rigid-ion Morse (force field) predicts that rutile GeO2 (P42/mnm) (started as rutile) has an energy per atom referenced to the Pbcn structure of -42.78 meV per atom.
MACE-MPA-0 (machine-learned potential) predicts that In2O3 (Pnma) has an energy per atom referenced to the Pbcn structure of 172.2 meV per atom.
GFN1-xTB (tight binding) gives TiO2(B) an energy per atom referenced to the Pbcn structure of 32.43 meV per atom.